Calculated properties

| crystal | space group | case | functional | remark | result |
|---|---|---|---|---|---|
| hydroxylated hexagonal La2O3(0001), with 10.0 OH per nm² | - | reaction O-H* + MoO2Cl2 → O-MoO2Cl* + HCl (first ligand exchange), 1.20 nm² cell | r²SCAN+rVV10 | not checked against measurements; a more strongly bound state lies off this path; other bonds change too | adsorption energy before reaction (negative if bound) -2.82 eV |
| isolated slab with 5 metal-atom layers built from bulk P42/nmc ZrO2 in the (101) orientation | - | Miller indices referred to a 3.6 × 3.6 × 5.2 Å cell, 3 H2O adsorbed per 45 Å² surface cell on each side | r²SCAN+rVV10 | not checked against measurements | cation layer 1–2 spacing (surface layer = 1, avg. of both sides) 3.027 Å; cation layer 2–3 spacing (surface layer = 1, avg. of both sides) 2.979 Å |
| β1-Cu3Al | No. 225 | single-crystalline, (001) top surface, I ∥ [110], specularity parameter p = 0 at all surfaces | r²SCAN + a Boltzmann size-effect model | not checked against measurements; its bulk resistivity comes from a calculation that missed its lab check; the phonons aren't converged; the lattice has imaginary phonons at 295 K in one or more functionals | resistivity of a 5 nm wide square wire at 295 K 20.2 μΩ cm; resistivity of a 10 nm wide square wire at 295 K 12.0 μΩ cm; resistivity of a 20 nm wide square wire at 295 K 7.93 μΩ cm |
| amorphous HfO2 surface with an OH density of 6.7 nm⁻² | - | reaction [C4H9S]* + Hf(MeCp)2Me2 → Me* + [C4H9S]Hf(MeCp)2Me (Hf(MeCp)2Me2 = dimethylbis(methylcyclopentadienyl)hafnium) at a full inhibitor layer of butanethiol (bound by BuSH + OH* → C4H9S* + H2O; 3.3 per nm²), less one molecule per cell,, cell footprint 1.19 nm², gas pressure set to 10 Pa | transition-state theory on optB88-vdW//r²SCAN+rVV10 | not checked against measurements; one patch of a glass that a learned potential made; with estimated vibrations | lg(k/s⁻¹) for the reaction starting from the adsorbed state, 250 °C -1.7 |
| elementary step Al(CH3)3* + * → Al(CH3)2* + CH3* on Mo(111) | - | - | harmonic transition-state theory on RPBE//rev-vdW-DF2 | - | log10 k_fwd (s⁻¹) at 200 °C 7.4; log10 k_fwd (s⁻¹) at 300 °C 8.4; log10 k_fwd (s⁻¹) at 400 °C 9.0; log₁₀(k_−1/s⁻¹), reverse step, per site with θ = 1 for each reacting adsorbate, T = 300 °C 8.2; log10 of the reactive sticking probability at 300 °C 0.0 |
| aluminum nitride | - | substitutional Sb on the Al site (Sb(Al)), q = -2, defect density 1×10²⁰ cm⁻³, without phonon-carrier scattering | HSE06 (partly with r²SCAN force constants) + T-matrix and Boltzmann transport | the same calculation in r2SCAN missed its lab check on dopants that give free carriers; the defect's scattering is probably a little low; from a small supercell, whose images affect the defect strongly | mean defect-induced phonon scattering rate at 2 THz 35 ns⁻¹; mean defect-induced phonon scattering rate at 3 THz 79 ns⁻¹; mean defect-induced phonon scattering rate at 4 THz 320 ns⁻¹; mean defect-induced phonon scattering rate at 6 THz 190 ns⁻¹; mean defect-induced phonon scattering rate at 8 THz 210 ns⁻¹; mean defect-induced phonon scattering rate at 12 THz 180 ns⁻¹ |
| α-quartz SiO2(10-10) with 7.6 vicinal silanols per nm² | - | etch step (*O)3Si(OH) + HF(g) + NH3(g) → (*O)2SiF(OH) + *OH + NH3(g) (HF breaking the Si-O back bond, with NH3 as the proton's relay), in-plane cell area of 1.31 nm² | RPBE//r²SCAN+rVV10 | r2SCAN+rVV10 missed its lab check on barriers; a better way to the gas may need less | effective barrier (largest energy rise from an earlier to a later state along the pathway, including desorption) 2.10 eV |
| tetragonal (P4mm) BaTiO3(001) sandwiched between SrO-terminated SrRuO3(001) electrodes under short-circuit conditions | - | thickness 17 cation planes, terminated by TiO2, in-plane biaxial strain -1%, SrRuO3 in the cubic perovskite structure strained to match the ferroelectric, abrupt junctions, single-domain state | r²SCAN+rVV10 | not checked against measurements; sensitive to spin; a band edge is near the Fermi level in r2SCAN+rVV10, so carriers may spill into the film | mid-film electric displacement 27.1 μC/cm² |
| bare TiN(100) | - | bis(ethylcyclopentadienyl)ruthenium adsorbed on a full inhibitor layer of butanethiol (bound by BuSH → C4H9S* + ½ H2; 5.6 per nm²), 1.78 nm² cell, gas at 10 Pa | transition-state theory on r²SCAN+rVV10 | not checked against measurements; its electronic state is in doubt; the reference layer relaxed to a lower form; with estimated vibrations | lg θeq for molecular adsorption at 250 °C, with no reactions considered -10.5 |
| amorphous phase of In-Ga-Zn-O with 1:1:2 cation stoichiometry | - | Zn atom (neighbours O at 1.98, 1.98, 2.00 and 2.27 Å; nearest metal Ga at 2.83 Å; 2.04 Å from the defect) at an O vacancy (charge +1; the missing O was bonded to 1 In and 2 Zn; nearest metals Zn at 2.0 Å, Zn at 2.3 Å, In at 2.3 Å, Ga at 3.3 Å and Ga at 3.5 Å) | DFT (r2SCAN) | a learned potential made the glass; it may ionize in a larger cell; this form is never the stable one in HSE06 | spin-up minus spin-down s-electron count in the atomic PAW sphere 0.014 electrons; p-electron spin moment of the atom within its PAW sphere 0.005 electrons; on-site d spin population (PAW sphere) 0.002 electrons |
| the gas-phase dissociative ionization e⁻ + PH2(OSiMe3) → PH(OSiMe3) + H⁺ + 2 e⁻ | - | - | r²SCAN-D4//ωB97X-D3(BJ) | not checked against measurements | thermodynamic energy threshold E_thr at 0 K 16.71 eV |
| amorphous In-Ga-Zn oxide (In:Ga:Zn = 1:1:4) | - | Ga atom (bonded to 4 O; 3.81 Å from the defect) (the lower in shift of 2 such) at interstitial H (charge -1; as H on metal; nearest metals Zn at 1.6 Å, Zn at 1.7 Å, Zn at 2.9 Å, Ga at 3.2 Å and In at 3.5 Å) | DFT (r2SCAN) | not checked against measurements; a learned potential made the glass; usually not the lowest form at this charge; includes a lasting rearrangement of the glass; without the cell's charged background, about 0.2 eV higher per unit of positive charge; with the core hole its sign may differ | initial-state chemical shift of the Ga 1s binding energy from its mean in the defect-free film -0.41 eV; Ga 1s BE shift (initial state only, same atom, defective minus pristine) 0.12 eV |
| gaseous HCHO | - | name: formaldehyde | ωB97M-V without VV10//ωB97X-D3(BJ) | - | μ 2.40 D |
| amorphous InGaZnO4 | - | Zn atom (bonded to 5 O; 3.88 Å from the defect) at an O vacancy holding two H (charge +2; as one H on metal and a hydroxyl; the missing O was bonded to 2 In and 1 Ga; nearest metals Ga at 1.8 Å, In at 2.1 Å, In at 3.0 Å, Ga at 3.7 Å and Ga at 3.7 Å) | HSE06 on r²SCAN geometries | such values missed their lab check; a learned potential made the glass | electric quadrupole interaction constant C_Q(⁶⁷Zn) 15.4 MHz |
| amorphous Ta2O5 surface with an OH density of 4.7 nm⁻² | - | reaction AcOH* → AcOH at a full inhibitor layer of acetic acid (bound by AcOH + OH* → C2H3O2* + H2O; 3.9 per nm²), supercell area of 1.27 nm² | optB88-vdW//r²SCAN+rVV10 | r2SCAN+rVV10 missed its lab check on layers' densities and losses; an unconfirmed saddle; one patch of a glass that a learned potential made; the saddle may be that of another motion; the slab has a lower form | activation energy 0.91 eV |
| gaseous Ru(CH3C(CH2)C(CH2)CH2)(CO)3 | - | - | ωB97X-D3(BJ) | - | dipole moment μ 2.31 D |
| Si(001)-(2×1):H surface | - | band of the Si-H stretch of SiH2 bonded to two Si (4 modes per cell) at the reacting site before the step H* + H* → H2(g) (with both atoms from the first of two neighbouring top atoms that aren't dimerised (SiH-H and SiH-H); each site atom also has an outer H), simulation cell of 2.4 nm² | r²SCAN+rVV10 | not checked against measurements; this method's intensities are noisy on Si and Ge, and weak ones by twofold or more | IR band intensity per simulation cell (electric field along the surface normal) 29 km/mol |
| YTe2 | P4/nmm | r2SCAN structure | r²SCAN + SOC + Boltzmann transport with a constant mean free path | the same calculation in r2SCAN missed its lab check; without dispersion, so weakly bound layers or chains may lie too far apart; may not be converged; so anisotropic that a polycrystal's value can lie far from the mean; numerically unsure, as it hardly conducts in one direction | apparent carrier density 1/(e·abs(⟨RH⟩)) at 295 K 0.378 ×10²² cm⁻³ |
| tetragonal (P42/nmc) HfO2 with Ca on 6.25% of the cation sites and compensating vacancies on 3.12% of the O sites | - | stress-free, one quasi-random Hf30Ca2O62 cell | HSE06 on r²SCAN+rVV10 geometries | not checked against measurements; the tetragonal cell is distorted, and is tetragonal only on average | theoretical bandgap (counting any defect levels) 5.87 eV |
| zinc(II) oxide | - | S-vacancy pair (S(O)–V(O)), charge +2, atom: O with 4 Zn at 1.90 to 2.07 Å, 3.2 Å from the defect | PBEsol ΔSCF on r²SCAN geometries | such values missed their lab check | O 1s core-level shift relative to the perfect crystal 0.90 eV |
| electron-induced heterolytic cleavage of gas-phase CuH into the Cu cation and the H anion | - | - | B2GP-PLYP-D3(BJ)//ωB97X-D3(BJ) | not checked against measurements | thermodynamic energy threshold E_thr at 0 K 9.91 eV |
| gas-phase reaction TaCl4(NHEt) → TaCl4 + NHEt | - | - | CCSD(T)//PBE0-D3(BJ) | not checked against measurements | bond dissociation enthalpy at 298 K 341.2 kJ mol⁻¹ |
| non-crystalline AlOF | - | ligand transfer F* + SiCl4 → Cl* + SiFCl3, which hands Cl to a top Al atom (originally bonded to 4 F and 2 O), cell area 1.39 nm² | rev-vdW-DF2//r²SCAN+rVV10 | r2SCAN+rVV10 missed its lab check on barriers; a lower path may exist; one site of one small amorphous model; the starting site has a lower form | activation energy from the adsorbed state 1.21 eV; transition state energy with respect to the separated reactants 0.79 eV; reverse barrier from the adsorbed products 1.52 eV; overall activation energy with desorption included, taken as the largest climb from any state to a later one 1.21 eV |
| gas-phase dissociative electron attachment e⁻ + ZrCpCl2 → ZrCpCl⁻ + Cl | - | - | CCSD(T)//ωB97X-D3(BJ) | not checked against measurements; a ground state's spin is unsure | thermodynamic energy threshold E_thr at 0 K 4.36 eV |
| aluminum antimonide | - | substitutional P on the Al site (P(Al)), electrically neutral, 1x10^20 defects/cc | r²SCAN + T-matrix and Boltzmann transport | this method missed its lab check | κL at 200 K 24.8 W/(m K); κL at 400 K 16.2 W/(m K); κL at 600 K 12.0 W/(m K) |
| Bi2Nb3S6 | No. 193 | structure optimized with r2SCAN | LAK + Boltzmann transport with a constant mean free path | the same calculation in r2SCAN missed its lab check | apparent carrier density 1/(e·abs(⟨RH⟩)) at 295 K 0.451 ×10²² cm⁻³; μH/λ at 295 K (mean free path λ in nm) 4.11 cm²/(V s) |
| ZnO (space group P63mc) doped with 1.2×10²¹ cm⁻³ Sb (2.78% of the Zn sublattice) | - | neutral dopant in a 3m configuration, repeated periodically, cell clamped at the dopant-free r2SCAN lattice, SO coupling ignored | HSE06 on r²SCAN geometries | not checked against measurements | theoretical host Eg without dopants 2.514 eV |
| gas-phase reaction Zn(NHMe)2 → Zn(NHMe) + NHMe | - | - | PBE0-D3(BJ) | - | R(Zn-N_LG) in the reactant, LG = leaving group 1.788 Å; Σ(Wiberg-Mayer bond orders) to the leaving ligand 0.56; relaxed force constant of the cleaved bond, before cleavage 320 N/m; net Bader charge on the leaving group in the reactant -0.53 e; De to unrelaxed fragments 324 kJ mol⁻¹ |
| the reaction Ru(cyclo[C(CHCH3)CHCHCHCH])* → Ru* + cyclo[C(CHCH3)CHCHCHCH]* on Al-terminated RuAl(100) | - | - | optB88-vdW//rev-vdW-DF2 | this method puts whole depositions too far uphill | reaction energy for separately adsorbed reactants and products 0.46 eV |
| conversion of MoO2NBr* and H* to MoO2N* and HBr* on the mixed Mo–N termination of β-Mo2N(001) | - | - | optB88-vdW//rev-vdW-DF2 | this method puts whole depositions too far uphill | reaction energy for separately adsorbed reactants and products 1.81 eV |
| gaseous HfCl4(AsH3)⁻ | - | doublet, anion of: (arsine)tetrachlorohafnium | ωB97X-D3(BJ) | - | Hirshfeld charge on Hf 0.30 e; lowest Hirshfeld (stockholder) charge at any one chlorine centre -0.34 e; highest Hirshfeld charge on any Cl atom -0.33 e; Hirshfeld charge on the arsine ligand 0.03 e; integrated spin density on the Hf atom (Hirshfeld partitioning) 0.67; minimum Cl atomic spin population (Hirshfeld) 0.02 |
| adsorbed CO on the (0001) surface of ruthenium | - | A = 1.02 nm² | RPBE//rev-vdW-DF2 | - | mean energy of adsorption per adsorbed species at 12.8 nm⁻² (more negative = stronger binding, zero = unbound) -1.13 eV; mean energy of adsorption per adsorbed species at 15.7 nm⁻² (more negative = stronger binding, zero = unbound) -0.73 eV |